- caustic potash (space group Cmc21): r²SCAN density 2.29 g/cm³, energy above competing phases -184 meV/atom, cohesive energy 3.45 eV/atom [lab value: KOH (P21/m): cohesive energy 980.82 kJ/mol (enthalpy of atomisation at 298 K); KOH (α, P21/m): density 2.12 g/cm³ (298 K)]
- Mg2HfAl5B4 (space group P-6m2): GGA-PBEsol density 4.04 g/cm³, states at Fermi level 0.32 per eV per atom
- niobium(V) chloride (space group C2/m): r2SCAN+rVV10 density 2.85 g/cm³, energy above competing phases -192 meV/atom, cohesive energy 3.80 eV/atom [lab value: NbCl5 (monoclinic, C2/m): density 2.75 g/cm³]
- AgAlSnSe4 (space group I-4): r2SCAN+rVV10 density 5.06 g/cm³, energy above competing phases 14 meV/atom, cohesive energy 3.61 eV/atom
- Ni3GaAl4Si (space group P3m1): r²SCAN density 4.87 g/cm³, energy above competing phases 73 meV/atom, cohesive energy 4.44 eV/atom, states at Fermi level 0.37 per eV per atom
- CsBi2ClF6 (space group Imm2): r2SCAN+rVV10 density 6.27 g/cm³, energy above competing phases 37 meV/atom, cohesive energy 3.82 eV/atom
- LiPt2Bi3 (space group Fmm2): GGA-PBE density 12.26 g/cm³, energy above competing phases 76 meV/atom, cohesive energy 3.65 eV/atom, states at Fermi level 0.41 per eV per atom
- AuSbTe (space group Pca21): r2SCAN+D4 density 8.64 g/cm³
- TiCuBe2 (space group Fm-3m): r2SCAN+rVV10 density 4.98 g/cm³, energy above competing phases 142 meV/atom, cohesive energy 4.31 eV/atom, states at Fermi level 0.37 per eV per atom
- Pb2DyTaO6 (space group C2/c): r²SCAN density 9.79 g/cm³, energy above competing phases 49 meV/atom
- CaMg4Ge3 (space group P4/mmm): r²SCAN density 3.37 g/cm³, energy above competing phases 37 meV/atom, cohesive energy 2.99 eV/atom, states at Fermi level 0.17 per eV per atom
- Ca3B2N4 (space group R-3): r²SCAN density 2.60 g/cm³, energy above competing phases 23 meV/atom, cohesive energy 5.54 eV/atom [lab value: Ca3B2N4 (β, cubic, Im-3m): density 2.511 g/cm³ (calculated from X-ray cell)]
- SnPo (space group Pnma): vdW-DF-cx density 8.34 g/cm³, energy above competing phases 27 meV/atom, states at Fermi level 0.06 per eV per atom
- Sr2PbSe3 (space group P-3m1): r2SCAN+rVV10 density 5.71 g/cm³, energy above competing phases 16 meV/atom, cohesive energy 4.32 eV/atom
- Ra3Ga2N4 (space group Pnna): r²SCAN density 8.27 g/cm³, energy above competing phases -6 meV/atom, cohesive energy 3.81 eV/atom
- magnesium zirconium trioxide (space group R3c): r²SCAN density 4.73 g/cm³, energy above competing phases 48 meV/atom, cohesive energy 6.57 eV/atom